Relaxed structures from a DFT study of Pt(MeCp)Me3 adsorbed on amorphous InGaZnO4 with 6.9 OH per nm²

They can include metastable forms and reference structures, such as a clean host or a free molecule. Learned potentials proposed many of the starting structures, and made any amorphous part.

A slab (C9Ga12H30In12O55PtZn12), relaxed in r2SCAN+rVV10 with the first 49 atoms held:
131
Lattice="10.829 0 0 0.3179 10.7511 0 0 0 33" pbc="T T F"
H 6.159 1.301 5.038
H 9.985 6.903 5
O 6.706 1.677 5.732
H 1.831 8.44 5.737
O 10.09 6.826 5.95
H 6.772 5.285 6.134
O 8.868 9.608 6.05
O 2.513 8.651 6.381
H 3.297 10.146 6.561
Zn 3.717 7.121 6.902
Zn 6.086 3.032 7.03
O 6.423 4.947 6.963
O 2.601 5.678 7.016
In 7.698 0.346 7.124
Zn 0.766 6.134 7.088
Ga 9.493 8.29 7.071
O 3.888 10.652 7.162
O 5.386 7.717 7.442
O 4.489 2.702 8.114
O 0.259 7.92 8.051
O 1.716 3.176 8.243
Zn 1.709 9.127 8.236
Ga 4.83 9.322 8.173
O 7.258 2.042 8.269
In 2.622 1.39 8.402
H 9.552 5.044 8.396
O 10.501 5.272 8.447
O 8.415 7.617 8.45
O 6.345 10.305 8.376
In 3.377 4.463 8.578
In 6.727 6.307 8.645
O 9.246 10.389 8.787
O 0.994 0.127 8.881
O 3.435 8.629 9.243
In 5.629 1.426 9.6
O 8.09 4.944 9.619
O 4.987 5.459 9.582
Ga 10.218 0.599 9.681
O 9.913 2.411 9.734
Zn 8.079 2.971 9.749
In 10.23 7.105 9.838
In 7.68 9.351 9.783
In 0.573 3.853 9.89
O 3.678 0.929 10.12
O 2.184 5.177 10.183
Zn 4.381 7.154 10.381
O 6.287 7.765 10.385
O 6.467 2.804 10.964
Zn 2.419 8.977 10.968
O 0.581 8.463 10.95
O 6.604 0.104 10.951
O 1.554 2.385 11.195
O 10.391 5.519 11.207
Zn 5.675 4.59 11.297
Ga 8.659 4.984 11.431
O 8.794 8.322 11.35
O 10.043 0.31 11.546
Ga 2.92 1.243 11.847
O 3.299 7.338 11.9
Ga 10.248 9.291 12.13
O 8.878 3.294 12.188
O 7.146 5.71 12.185
Ga 7.161 7.569 12.17
In 2.307 5.43 12.264
O 3.001 10.175 12.277
In 10.74 2.185 12.466
In 6.539 1.312 12.564
O 4.243 4.601 12.66
O 4.435 1.662 12.895
Zn 4.091 8.65 13.105
O 5.943 8.692 13.104
O 0.918 4.102 13.521
O 1.587 1.339 13.635
Ga 4.694 3.251 13.792
O 1.357 6.603 13.777
O 7.526 0.089 13.914
O 8.171 7.805 13.908
O 10.761 9.571 13.923
Zn 1.797 10.224 13.87
O 6.57 2.971 14.034
Ga 8.376 3.378 13.996
H 1.846 7.352 14.178
O 9.742 2.157 14.42
Ga 7.103 9.258 14.425
O 9.107 4.96 14.527
O 2.829 8.726 14.617
Zn 9.276 0.339 14.697
Ga 0.17 5.466 14.684
In 1.352 2.694 15.147
Ga 8.473 6.565 15.205
O 3.543 3.213 15.283
H 3.136 8.828 15.521
O 10.21 6.868 15.767
Zn 10.806 8.675 15.794
H 3.628 3.986 15.852
O 0.954 4.514 16.18
O 6.878 9.299 16.226
O 7.071 6.495 16.354
O 9.545 10.129 16.418
H 6.756 8.386 16.543
O 0.758 1.271 16.57
H 7.971 1.783 16.583
H 8.614 9.838 16.579
H 9.248 3.017 16.814
H 1.475 0.689 16.872
H 0.44 4.552 16.993
H 1.642 7.48 16.971
H 7.207 5.883 17.082
H 3.608 9.365 17.183
C 8.667 2.23 17.301
C 1.521 8.475 17.392
C 2.618 9.395 17.627
Pt 9.939 0.787 18
H 8.088 2.653 18.123
C 0.527 8.796 18.347
H 10.44 8.243 18.507
H 7.546 0.004 18.633
C 2.277 10.262 18.642
H 3.849 0.494 18.826
H 0.508 2.776 18.843
H 2.463 1.578 18.991
C 0.929 9.949 19.057
C 8.434 0.219 19.232
C 2.834 0.575 19.218
C 10.571 2.168 19.335
H 9.754 2.818 19.654
H 9.043 10.068 19.774
H 8.19 1.001 19.954
H 0.514 10.235 20.013
H 0.181 1.702 20.219
H 2.883 0.498 20.307
